DFT results

According to TASK, H interstitial near the o-Hf0.5Zr0.5O2(100)/a-SiO2 interface (2.7 Å from interface 2 in a-SiO2, bonded to 1 O for q = +1 and to 1 Si + 1 Zr for q = -1) (remark: one site in one model; shallow levels aren't counted; its depth differs with its charge) has a preferred charge state with EF at the top of the valence band of orthorhombic Hf0.5Zr0.5O2 of 1 e and a stable charge state with the Fermi level at the CBM of orthorhombic Hf0.5Zr0.5O2 of -1 e.